DFT results

formula, symmetry, theory, permittivity at 633 nm (ε1), permittivity at 633 nm (ε2)
orthorhombic AlAu8Mg2, "Immm, No. 71", r2SCAN meta-GGA, -16, 14
SrRuIrP2, I-4m2, r2SCAN meta-GGA, 3.8, 15
Au3Sb2, P-3m1, r2SCAN meta-GGA, -22, 32
tetragonal Rh5Ta4, "I4/mmm, No. 139", r2SCAN meta-GGA, 16, 30
orthorhombic Ga2Pt5Ba, "Immm, No. 71", r2SCAN meta-GGA, 0.29, 28
orthorhombic Ni6MoTa, "Pmm2, No. 25", r2SCAN meta-GGA, 7.8, 37
rhombohedral AgPd2Co, "R-3m, No. 166", r2SCAN meta-GGA, -7.4, 18
rhombohedral Au4MgSc2Y, "R-3m, No. 166", r2SCAN meta-GGA, -6.5, 11
monoclinic Ir2Sc5, "C2/c, No. 15", r2SCAN meta-GGA, 1.8, 18
LaAu2Ge2, P4/nmm, r2SCAN meta-GGA, 1.9, 22
monoclinic NiSrSb, "C2/m, No. 12", r2SCAN+rVV10, 1.3, 12
orthorhombic MoTi, "Cmmm, No. 65", r2SCAN meta-GGA, -6.5, 27
orthorhombic Cu5SrP2, "Immm, No. 71", r2SCAN meta-GGA, 3.9, 5.9
cubic TlAuLi2, "F-43m, No. 216", r2SCAN meta-GGA, -14, 5.0
monoclinic Sn2Au2PtGe2, "C2/m, No. 12", r2SCAN meta-GGA, -14, 25
orthorhombic GaPdHo, "Pnma, No. 62", r2SCAN meta-GGA, -6.7, 14